First-principles data

PBE0-D3(BJ)//ωB97X-D3(BJ) predicts that gaseous CaO (name: calcium monoxide) (remark: not checked against measurements) has a vertical ionisation energy (VIE) of 6.82 eV, an adiabatic ionization potential of 6.62 eV, an electron affinity (vertical) of 0.84 eV, an adiabatic electron affinity (EA_a) of 0.90 eV and an anion vertical electron detachment energy (VEDE) of 0.95 eV. r²SCAN-D4//ωB97X-D3(BJ) predicts that gaseous AlH2(OiPr) (name: dihydrido(isopropoxo)aluminium) (remark: not checked against measurements) has a vertical ionisation energy (VIE) of 9.77 eV, an adiabatic ionization potential of 9.13 eV, an adiabatic electron affinity (EA_a) of 0.33 eV and an anion vertical electron detachment energy (VEDE) of 1.09 eV. r²SCAN-D4//ωB97X-D3(BJ) predicts that gaseous SnCl3(OPh) (name: trichloro(phenoxo)tin) (remark: not checked against measurements) has a vertical ionisation energy (VIE) of 8.70 eV, an adiabatic ionization potential of 8.05 eV, an electron affinity (vertical) of 1.23 eV, an adiabatic electron affinity (EA_a) of 2.61 eV and an anion vertical electron detachment energy (VEDE) of 3.55 eV. B2GP-PLYP-D3(BJ)//ωB97X-D3(BJ) predicts that gaseous Se(vinyl)Cl (name: chloro(vinyl)selenium) (remark: not checked against measurements) has a vertical ionisation energy (VIE) of 8.61 eV, an adiabatic ionization potential of 8.54 eV, an electron affinity (vertical) of 0.26 eV, an adiabatic electron affinity (EA_a) of 1.66 eV and an anion vertical electron detachment energy (VEDE) of 3.05 eV. PBE0-D3(BJ)//ωB97X-D3(BJ) gives gaseous AsH(SiH3) (name: hydrido(silyl)arsenic) (remark: not checked against measurements) a vertical ionisation energy (VIE) of 9.08 eV, an IP_ad (cation rearranges during geometry optimization) of 8.07 eV, an electron affinity (vertical) of 1.54 eV, an adiabatic electron affinity (EA_a) of 1.70 eV and an anion vertical electron detachment energy (VEDE) of 1.80 eV. r²SCAN-D4//ωB97X-D3(BJ) predicts that gaseous GaF3(NHMe2) (name: (dimethylamine)trifluorogallium) (remark: not checked against measurements) has a vertical ionisation energy (VIE) of 11.20 eV, an IP_ad (cation is a complex of weakly interacting fragments) of 9.36 eV, an adiabatic electron affinity for forming the anion as weakly bound fragments of 0.47 eV and a negative-ion vertical detachment energy (ion made up of loosely held fragments) of 3.47 eV. ωB97M-V//ωB97X-D3(BJ) predicts that gaseous Hf(NEt2)3 (name: tris(diethylamido)hafnium) (remark: not checked against measurements) has a vertical ionisation energy (VIE) of 5.16 eV and an IP_ad (cation rearranges during geometry optimization) of 4.57 eV. PBE0-D3(BJ)//ωB97X-D3(BJ) predicts that gaseous FeH(CO)3 (name: tricarbonylhydridoiron) (remark: not checked against measurements) has a vertical ionisation energy (VIE) of 8.07 eV, an adiabatic ionization potential of 7.76 eV and an electron affinity (vertical) of 1.20 eV. PBE0-D3(BJ)//ωB97X-D3(BJ) gives gaseous Si(O)HBr (name: bromohydridooxosilicon) a vertical ionisation energy (VIE) of 10.82 eV. B2GP-PLYP-D3(BJ)//ωB97X-D3(BJ) gives gaseous α-terpinene (name: 1-isopropyl-4-methyl-1,3-cyclohexadiene) a vertical ionisation energy (VIE) of 7.59 eV and an adiabatic ionization potential of 7.31 eV. B2GP-PLYP-D3(BJ)//ωB97X-D3(BJ) predicts that gaseous SnCl3(O2CH) (name: trichloro(formato)tin) (remark: not checked against measurements) has a vertical ionisation energy (VIE) of 11.70 eV, an IP_ad (cation rearranges during geometry optimization) of 10.62 eV, an electron affinity (vertical) of 1.04 eV, an adiabatic electron affinity (EA_a) of 2.43 eV and an anion vertical electron detachment energy (VEDE) of 3.79 eV. CCSD(T)//ωB97X-D3(BJ) gives gaseous TeO2 (name: tellurium dioxide) (remark: not checked against measurements) a vertical ionisation energy (VIE) of 11.17 eV, an electron affinity (vertical) of 1.88 eV and an anion vertical electron detachment energy (VEDE) of 2.10 eV. B2GP-PLYP-D3(BJ)//ωB97X-D3(BJ) gives gaseous MnO3 (name: manganese trioxide) (remark: the double hybrid and the other functionals disagree; spin-contaminated; an electronic state is unsure) a vertical ionisation energy (VIE) of 16.56 eV. PBE0-D3(BJ)//ωB97X-D3(BJ) predicts that gaseous Al(EtCp) (name: (ethylcyclopentadienyl)aluminium) (remark: not checked against measurements) has a vertical ionisation energy (VIE) of 7.64 eV and an adiabatic ionization potential of 7.27 eV. r²SCAN-D4//ωB97X-D3(BJ) gives gaseous GaH2Me (name: dihydrido(methyl)gallium) (remark: this method's mean absolute error is over its lab check's limit) a vertical ionisation energy (VIE) of 10.16 eV. r²SCAN-D4//ωB97X-D3(BJ) gives gaseous SnBrI2 (name: bromodiiodotin) (remark: not checked against measurements) a vertical ionisation energy (VIE) of 8.43 eV, an adiabatic ionization potential of 7.94 eV and an adiabatic electron affinity (EA_a) of 3.81 eV.